Simulation summary

Ag$_3$Br$_4$Rb in No. 221 by DFT (LDA) (remark: doubtful: it includes the strain energy of another functional's geometry) => mixing enthalpy with respect to Fm$\bar{3}$m RbBr and Fm$\bar{3}$m AgBr 146.7 meV per atom